Computed values

We ran B3LYP-D4/C-PCM on the TS2 structure on the Mo–O cleavage pathway of MoO<sub>2</sub>(OH)-OMoO<sub>2</sub>OH (a molecular model of MoO<sub>3</sub>) reacting with H<sub>3</sub>PO<sub>4</sub> in water (2 further explicit waters, etchant at 1 mol/L, a path on which the metal first binds the new group; at this point: H transfer) and found that its Mo-O distance (bond to the leaving group) is 2.276 Å and its magnitude of the imaginary frequency is 254 cm-1.